Calculated properties

[DFT (r2SCAN)] AuGa3V12 (space group Pmmm): incompressibility = 139 GPa
[DFT (r2SCAN)] HOSY (space group P21/m): incompressibility = 74 GPa
[DFT (r2SCAN)] calcite BLuO3 (space group R-3c): incompressibility = 160 GPa
[DFT (r2SCAN)] HgPb4 (space group I4/m): incompressibility = 42 GPa
[r2SCAN+rVV10] defect chalcopyrite HgIn2Te4: incompressibility = 29 GPa; vs experiment: HgIn2Te4 (defect stannite, I-42m): bulk modulus = 29.9 GPa (single crystal, 77 K, ultrasonic)
[r2SCAN+U] Cd2CuO8P2 (space group P-1): incompressibility = 83 GPa
[r2SCAN+rVV10] Ag2STe2 (space group C2/m): incompressibility = 52 GPa
[DFT (r2SCAN)] Mn6FeCo (space group P4/mmm): incompressibility = 112 GPa
[DFT (r2SCAN)] Ti3O4 (space group I4/mmm): incompressibility = 233 GPa
[DFT (r2SCAN)] FeP4 (space group C2221): incompressibility = 147 GPa
[DFT (r2SCAN)] LaPdSi2 (space group Cmcm): incompressibility = 111 GPa
[DFT (r2SCAN)] NiSc7Br12 (space group R-3): incompressibility = 27 GPa
[DFT (r2SCAN)] O6RbTe2Y (space group Pnma): incompressibility = 27 GPa
[DFT (r2SCAN)] Cu2BeSnSe4 (space group I-4): incompressibility = 68 GPa
[r2SCAN+rVV10] GaS2 (space group P-1): incompressibility = 26 GPa
[DFT (r2SCAN)] Ca2O17P6 (space group P21): incompressibility = 43 GPa
[DFT (r2SCAN)] NiIr2 (space group Pnma): incompressibility = 303 GPa
[DFT (r2SCAN)] OReSc3 (space group Cmcm): incompressibility = 130 GPa
[DFT (r2SCAN)] Cu2S2Se2SiZn (space group P1): incompressibility = 79 GPa
[r2SCAN+rVV10] AgIn2SbTe2 (space group I-4m2): incompressibility = 45 GPa
[r2SCAN+rVV10] Sc3Se2Te2 (space group C2/m): incompressibility = 57 GPa
[DFT (r2SCAN)] S2Ti (space group P-3m1): incompressibility = 31 GPa; vs experiment: bulk modulus = 45.9 GPa
[r2SCAN+D4] SiSeS (space group P21/c): incompressibility = 16 GPa
[DFT (r2SCAN)] Al5CuS8 (space group F-43m): incompressibility = 98 GPa